DFT results

PBE predicts that Nb₂GeSe (Imm2, no. 44) has a lattice constant a of 3.434 Å, a lattice constant b of 3.556 Å, a lattice constant c of 11.70 Å, a density of 7.845 g/cm³, a mean distance to the nearest neighbour of 2.635 Å and a shortest distance between two atoms of 2.631 Å.

WC gives a (0 1 0)-oriented AgAu₂ surface (Immm, no. 71) (8.2 Å film) (remark: doubtful: it includes the strain energy of another functional's geometry) a surface energy of 1.35 J/m².

revPBE predicts that B₂NP (R3m, no. 160) has a calculated band gap of 0.44 eV.

HSE06@PBE predicts that a neutral sulfur vacancy defect (next to 1 Cd and 3 Zn) in ordered Cd₀.₇₅Zn₀.₂₅S₀.₅Se₀.₅ (P3m1, no. 156) (32-atom cell) has a calculated widest gap near the Fermi level of 1.699 eV and a calculated gap between filled and empty levels of 1.699 eV.

PBE predicts that a neutral carbon vacancy defect in cubic Ti₂C (24-atom cell, C-rich) has a formation energy of 3.04 eV.

PET-OMat-S (machine-learned potential) predicts that Ge3Si6C (Cm) has a shear modulus (Hill average) of 61.48 GPa, a Young's modulus (Hill average) of 149.4 GPa, a Poisson's ratio (Hill average) of 0.215, a Vickers hardness (empirical estimate) of 9.284 GPa, a longitudinal speed of sound in a polycrystal of 6.996 km/s and a transverse speed of sound in a polycrystal of 4.217 km/s.

PBE gives Ga₂AlPAs₂ (P3m1, no. 156) (remark: doubtful) a mean electronic relative permittivity of 11.96.

revTPSS gives a neutral phosphorus vacancy defect (site 3 of 4) in In₃Al₃P₄As₂ (Cm, no. 8) (36-atom cell) (remark: doubtful) a net spin moment of the cell of 0.191 μB and a largest spin moment on one atom of 0.022 μB.

PBE gives a neutral hydrogen vacancy defect in Ca₂AsH (P4/mmm, no. 123) (32-atom cell, from the pure elements) (remark: doubtful: it includes the strain energy of another functional's geometry) a formation energy of 1.29 eV.

WC predicts that a (11-20)-oriented AlGaO₃ surface (R3c, no. 161) (9.8 Å film) has an ionization energy of 7.13 eV.

PET-OMAD-S+D3(BJ) (machine-learned potential) gives ordered PbHf₀.₅Zr₀.₅S₃ (Pmc2₁, no. 26) a formation energy of -1.29 eV per atom.

PBE gives a neutral copper interstitial in Li₂Se (Immm, no. 71) (under +0.5% of biaxial strain in the (110) plane, 24-atom cell) (remark: doubtful) a net spin moment of the cell of 0.103 μB and a largest spin moment on one atom of 0.021 μB.

PBE gives nitrogen-site sulfur in TaNbVN₃ (P-6, no. 174) (16.7% S) a density of states within about 0.4 eV of the Fermi level of 0.401 states/eV per atom.

PET-OMat-S (machine-learned potential) predicts that ordered Hg₀.₂₅Zn₀.₇₅S₀.₅Se₀.₅ (Amm2, no. 38) has a shear modulus (Hill average) of 24.69 GPa and a Young's modulus (Hill average) of 64.65 GPa.

LDA predicts that a sheet of SnZnSSe (R3m) (2 layers) has a calculated smallest direct gap of 1.363 eV.

PBE+D3(BJ) predicts that bromine-site sulfur in VBrCl (Cm, no. 8) (1 in 12) has a net spin moment of the cell of 1 μB and a largest spin moment on one atom of 2.335 μB.

PBEsol gives BaPbHfZrO₆ (Pmmm, no. 47) a volume of 14.3 Å³ per atom.

SCAN gives a (10-10)-oriented PbCdS₂ surface (R-3m, no. 166) (6.9 Å film) an electron affinity of 4.30 eV.

PBEsol predicts that zirconium-site scandium in ordered Hf₀.₆Zr₀.₄N (R-3m, no. 166) (25% Sc) has a density of states within about 0.4 eV of the Fermi level of 0.295 states/eV per atom.

PBE predicts that a neutral copper vacancy defect in InCu₃O₂ (R-3m, no. 166) (24-atom cell) has a density of states within about 0.4 eV of the Fermi level of 0.163 states/eV per atom.

PET-OMat-S (machine-learned potential) gives a (11-20)-oriented NiPt surface (R-3m, no. 166) (9.3 Å film) a surface energy of 2.23 J/m².

PBE+D3(BJ) gives In2NCl (Pmn21) a hole mass (harmonic mean over directions) of 0.621 m_e.

PBE predicts that zinc-site aluminum (site 1 of 2) in CdZn₂In₂O₆ (R3m, no. 160) (1 in 8) has a calculated widest gap near the Fermi level of 0.474 eV and a calculated gap between filled and empty levels of 0.000 eV.

r2SCAN+rVV10 predicts that the (001) surface of Ni2Cu5 (C2/m) (14.9 Å film) has a density of states within about 0.2 eV of the Fermi level of 0.597 states/eV per atom.